ordered Hf0.5Zr0.5Mo2N3 (space group No. 149), (0001)-plane biaxial strain: -0.5% by PBE => calculated electronic band gap 0.00 eV
Al1 In1 O3 (space group No. 161), (0001)-plane biaxial strain: +1.5% by HSE06@PBE => calculated electronic band gap 3.86 eV
Ni1 O4 Pt1, sheet by PBE => calculated electronic band gap 0.57 eV
Ba2SrWO6 (space group R-3), +0.5% uniaxial strain along [0001] by HSE06 => calculated electronic band gap 4.45 eV
Cr1 N2 Zr1 (space group No. 164), cell parameters taken from ZrMoN2 by HSEsol => calculated electronic band gap 0.00 eV
CaAl2HfO6 (space group Imm2), +2.4% uniaxial strain along [100] by GW (G₀W₀@PBEsol) => calculated electronic band gap 6.23 eV
As1 Br1 V1 (space group No. 65), at 2 gigapascals by HSE03 => calculated electronic band gap 0.00 eV
W2S3Se (space group P3m1) by LDA => calculated electronic band gap 0.75 eV
Co7 Ir1 (space group No. 187), (0001)-plane biaxial strain: +3% by PBEsol => calculated electronic band gap 0.00 eV
ordered GaSe0.5S0.5 (space group No. 187), P-6m2 configuration, 33% heteroatomic pairs by HSE06@PBE => calculated electronic band gap 1.76 eV
GaSe (gallium selenide), sheet by HSE06@PBE => calculated electronic band gap 2.59 eV
C2 Pb1 Si1 (space group No. 156) by HSE06@PBE => calculated electronic band gap 1.38 eV
Mg2 O3 Zn1 (space group No. 164), uniaxial [0001] strain of +1% by GW (G₀W₀@PBE) => calculated electronic band gap 4.76 eV
Au1 Bi1 O2 (space group No. 156) by PBEsol (remark: doubtful) => calculated electronic band gap 0.78 eV
Ba2FeTaO6 (barium iron tantalate) (space group No. 123) by RPBE => calculated electronic band gap 0.00 eV
rutile titanium dioxide (space group No. 136) by GW (G₀W₀@PBE) => calculated electronic band gap 3.16 eV; vs measured: band gap 3.0 eV (rutile, bulk)